r2SCAN+D4 predicts that Sb$_4$As$_2$Te$_3$ (P$\bar{3}$m1, trigonal) has a cell volume per atom of 29.0 Å³/atom. HSE gives BeZnTe$_2$ (Pna2$_1$, orthorhombic) a theoretical E$_g$^dir of 2.74 eV, a theoretical band gap with SOC of 2.43 eV, a density ρ of 5.38 g/cm^3 and an energy relative to competing phases of 14 meV atom⁻¹. r2SCAN+rVV10 gives a (110)-oriented surface of VTaBaO$_6$ (Pmc2$_1$, orthorhombic) a γ$_{surf}$ of 0.87 J m⁻². r2SCAN+rVV10 predicts that the (101) surface of MgAs2 (I4122) has a γ$_{surf}$ of 0.88 J m⁻². Boltzmann equation in r2SCAN gives Pt$_2$ZnO$_3$ (I$\bar{4}$m2, tetragonal) (temperature: 300) a r2SCAN BTE lattice thermal conductivity at 300 K, averaged over x, y and z of 35.89 W m⁻¹ K⁻¹, a 300 K lattice thermal conductivity (LTC) in the lowest-κ direction from r2SCAN Boltzmann transport calculations of 16.36 W m⁻¹ K⁻¹, a κ$_L$ anisotropy (max/min) at 300 K from the r²SCAN phonon BTE of 2.79, a mean relative spectral width of the phonon modes at 300 K from Boltzmann transport theory at the r²SCAN level of 0.47 % and a relative coherence contribution to the lattice thermal conductivity at 300 K (BTE, r2SCAN) of 0.30 %. HSE predicts that Sn4WO11 (P-1) has a theoretical bandgap energy of 3.65 eV. r²SCAN gives VS$_3$ (P1, triclinic) a largest site-resolved magnetic moment of 1.55 Bohr magnetons and a magnetisation μ$_{0M}$ of 0.00 T. GGA-PBEsol gives La4Bi2Sb (I-42d) a formation energy from the elements of -1.02 eV/atom.